Calculated properties

Within r2SCAN meta-GGA, Be4SbAsN6 (Cm) is found to have a volumetric mass density of 4.776 g cm⁻³, an average nearest-neighbour interatomic distance of 1.770 Å, a cell length a of 5.113 Å, a b of 8.922 Å, a lattice parameter c of 4.828 Å and an angle between the a and c axes of the conventional cell of 90.14 °.
A neutral Pt antisite on the Ga site (Pt<sub>Ga</sub>) (5-fold site) in Y<sub>2</sub>PtCu<sub>4</sub>Ga<sub>3</sub> (P-4m2) (30-atom host supercell) was studied in BEEF-vdW, where its DOS near E<sub>F</sub> (about ±0.4 eV) equals 0.519 states/eV per atom.
Within HSE06 hybrid DFT, In substituting for Sr in BaSr2AlO4F (I4/mcm) (1 in 8) (remark: doubtful) is found to have a maximum local spin moment of 0.228 μ_B.
SrIn<sub>2</sub>Bi (100) (Pmmn) (7.3 Å thick layer) was studied in vdW-DF2 (remark: doubtful), where its DOS near E<sub>F</sub> (about ±0.2 eV) equals 0.256 states/eV per atom.
Within DFT (PBEsol), Cr<sub>4</sub>AgZnTe<sub>8</sub> (F-43m) is found to have a magnetization M of 0.82 μ_B/atom.
Within vdW-DF-cx, PdAu<sub>4</sub>Ag<sub>3</sub> (100) (I4/mmm) (10.1 Å thick layer) (remark: doubtful: it includes the strain energy of another functional's geometry) is found to have a surface energy per unit area of 1.50 J m⁻².
Within r2SCAN+SOC, the neutral C self-interstitial (C<sub>i</sub>) in Hf<sub>6</sub>TiC<sub>7</sub> (R-3m) (42-atom host supercell, chemical potentials taken from the elemental phases) (remark: doubtful: it includes the strain energy of another functional's geometry) is found to have an E<sub>f</sub> of 2.79 eV.
Within PET-MAD-S 1.6 (machine-learned potential), Ir<sub>3</sub>Rh<sub>3</sub>Al<sub>8</sub> (Pm) is found to have an isotropic shear modulus μ (Hill approximation) of 72.48 GPa, a Hill-averaged Young's modulus of 189.4 GPa, a highest Gamma-point phonon wavenumber of the calculated cell of 392.1 cm⁻¹, an alloy formation enthalpy from the R-3m parent compounds Ir<sub>3</sub>Al<sub>4</sub> and Rh<sub>3</sub>Al<sub>4</sub> of 10.45 meV/atom, a ν<sub>VRH</sub> of 0.306 and a polycrystalline longitudinal sound velocity of 5.414 km/s.